Computed values

DFT-PBEsol gives Co3NiSi4 in R3 (biaxial ε∥ = -2%, (0001) plane) a density of states within about 0.2 eV of the Fermi energy of 0.395 states/eV per atom and an average of the two in-plane principal stresses (tension taken as positive) of -9.344 GPa.

PBE+rVV10L predicts that HfZr2N3 in P-3m1 has a density of states within about 0.2 eV of the Fermi energy of 0.305 states/eV per atom.

DFT-PBEsol predicts that Pd has a density of states within about 0.2 eV of the Fermi energy of 2.148 states/eV per atom, a ⟨vF⟩ of 2.949 10⁵ m/s, a shear modulus (VRH average) of 53.56 GPa, a Hill Young's modulus EH of 148.0 GPa, a C11 of 248.2 GPa and a C12 of 187.3 GPa. When it is measured, the shear modulus is 43.6 GPa (fcc), the Young's modulus is 113 GPa (291 K), the C11 is 221 GPa (fcc, single crystal) and the C12 is 176.04 GPa (fcc, single crystal, 300 K, adiabatic).

DFT (LDA) predicts that CuMgO2 in P-6m2 has a density of states within about 0.2 eV of the Fermi energy of 0.428 states/eV per atom and a ⟨vF⟩ of 3.091 10⁵ m/s.

revTPSS gives TiZrCN in P4/mmm (+1.5% [100] uniaxial strain) a density of states within about 0.2 eV of the Fermi energy of 0.324 states/eV per atom, a ⟨vF⟩ of 6.247 10⁵ m/s, a strain energy of 2.830 meV atom⁻¹ and an axial stress under uniaxial loading (tensile positive) of 5.887 GPa.

DFT-PBEsol predicts that Pb2NbSnO6 in Pmm2 has a density of states within about 0.2 eV of the Fermi energy of 0.131 states/eV per atom.

DFT-PBE gives Ti2NbCN2 in P3m1 a density of states within about 0.2 eV of the Fermi energy of 0.379 states/eV per atom.

DFT-r2SCAN gives Al2O2Te in I4/mmm a density of states within about 0.2 eV of the Fermi energy of 0.250 states/eV per atom.

r2SCAN+SOC predicts that WCrGe2Si2 in Amm2 (+3% biaxial strain in the (001) plane, other dimensions held) (remark: doubtful) has a density of states within about 0.2 eV of the Fermi energy of 0.113 states/eV per atom.

WC predicts that TaAl in R-3m has a density of states within about 0.2 eV of the Fermi energy of 0.618 states/eV per atom and a ⟨vF⟩ of 4.890 10⁵ m/s.

DFT-PBEsol predicts that CuMnS2 in R-3m (same cell size and shape as CuMnSe2) has a density of states within about 0.2 eV of the Fermi energy of 0.338 states/eV per atom, a ⟨vF⟩ of 5.412 10⁵ m/s, a spin polarization around the Fermi energy of 99.71 % and a highest spin moment of any atom of 4.482 Bohr magnetons.

DFT-PBEsol predicts that ZnAg3 in Cmmm (same cell size and shape as AuAg3) (remark: doubtful) has a density of states within about 0.2 eV of the Fermi energy of 0.307 states/eV per atom and a ⟨vF⟩ of 9.767 10⁵ m/s.

DFT-PBEsol predicts that Ta2TiC3 in P-3m1 has a density of states within about 0.2 eV of the Fermi energy of 0.311 states/eV per atom.

WC gives TiMoSi2 in P21/m a density of states within about 0.2 eV of the Fermi energy of 0.550 states/eV per atom.

DFT-PBE gives SnSi4C2Ge3 in Cm (-2% [001] uniaxial strain) a density of states within about 0.2 eV of the Fermi energy of 0.112 states/eV per atom, a strain energy of 4.652 meV atom⁻¹ and an axial stress under uniaxial loading (tensile positive) of -4.262 GPa.

WC predicts that Hf3Ru2CoAs3 in Amm2 (+0.75% biaxial strain in the (001) plane) has a density of states within about 0.2 eV of the Fermi energy of 0.502 states/eV per atom.